crystal	system	functional	remark	result
interstitial O near the interface of amorphous Al2O3 on bixbyite In2O3(001)	2.7 Å into the amorphous Al2O3 from interface 2, bonded to 1 Al + 1 In + 1 O at charge +2, bonded to 2 Al + 2 In at charge -2	hybrid DFT (HSE06)	one site in one model; not converged with the cell's size; its depth differs with its charge; this method missed its lab check	effective U for charge state +1 -0.58 eV
near-interface Si_C centre for SiO2 on the polar faces of 4H-SiC, interface model 3	0.7 Å deep in 4H-SiC from interface 1, SiO2 on the (0001) Si face, 4-fold Si-coordinated site	TASK	one site in one model; the same calculation in HSE06 missed its lab check	effective U for charge state +1 0.52 eV
oxygen interstitial close to the amorphous Al2O3/amorphous InGaZn4O7 interface	within amorphous Al2O3, 5.1 Å off interface 1, attached to 3 Al in charge state q = 0, to 3 Al in charge state q = -2	TASK	one site in one model; the defect moves or rebonds away from this site; not converged with the cell's size; the same calculation in HSE06 missed its lab check	effective U for charge state -1 0.52 eV
near-interface V_Ga for SiO2 on polar-face GaN	GaN (0001) Ga-face against SiO2, interface 1, 3.3 Å into GaN, site bonded to 4 N	DFT (r2SCAN)	one site in one model; not converged with the cell's size; the same calculation in HSE06 missed its lab check	effective U for charge state -1 0.56 eV; effective U for charge state -2 0.51 eV
O vacancy near the interface of ZrO2/SiO2 on Si(001)	2.7 Å on the a-SiO2 side of interface 3, the second one between SiO2 and ZrO2, at a site bonded to 1 Si + 1 Zr	hybrid DFT (HSE06)	one site in one model; includes a wider rearrangement of the stack; this method missed its lab check	effective U for charge state +1 0.05 eV
tantalum substituting for hafnium near the interface of amorphous HfO2 on amorphous SiO2	a-HfO2 side, 0.1 Å from interface 2, site with 7 O nearest neighbors	TASK	one site in one model; includes a wider rearrangement of the stack; the same calculation in HSE06 missed its lab check	effective U for charge state 0 -0.05 eV
O vacancy in the interfacial region of orthorhombic HfO2(100) on amorphous Al2O3	5.8 Å inside o-HfO2 from interface #2, site with 3 Hf neighbours	HISS	one site in one model; the same calculation in HSE06 missed its lab check	effective U for charge state +1 0.51 eV; effective U for charge state 0 1.41 eV; effective U for charge state -1 -0.08 eV
N dopant at the O site of amorphous In-Zn-O with cation ratio In:Zn = 1:2	site-averaged	hybrid DFT (HSE06)	a learned potential made the glass; not checked against measurements, and a related check on crystals missed; a single hole may be bound too weakly	U_eff -0.19 eV
Ga vacancy near the interface of coherently strained Al0.25Ga0.75N on GaN(0001)	Ga-polar (0001) GaN/Al0.25Ga0.75N interface 1, 4.2 Å into the Al0.25Ga0.75N, site with 4 N bonds	HISS	one site in one model; a broken-symmetry spin state; the same calculation in HSE06 missed its lab check	effective U for charge state 0 0.25 eV
interstitial O near the interface of SiO2 on Si(001) under 1.5% biaxial compression	0.1 Å into the Si from interface 1, bonded to 2 Si at charge 0, bonded to 2 Si at charge -2	TASK	one site in one model; its rebonding leaves an atom further out short of a bond; the same calculation in HSE06 missed its lab check	effective U for charge state -1 -2.78 eV
O vacancy near the interface of SiO2 on Si0.25Ge0.75(001) at its own lattice constant	a-SiO2 side, 0.0 Å from interface 1, site with 2 Si nearest neighbors	DFT (r2SCAN)	one site in one model; the same calculation in HSE06 missed its lab check	effective U for charge state -1 -2.17 eV
oxygen vacancy (V_O) close to the interface between amorphous La2O3 and amorphous HfO2	a-La2O3 side, 5.7 Å from interface 1, site with 4 La nearest neighbors	HISS	one site in one model; a nearby site is lower; a lower state of another sort isn't counted; not converged with the cell's size; the same calculation in HSE06 missed its lab check	effective U for charge state 0 -0.06 eV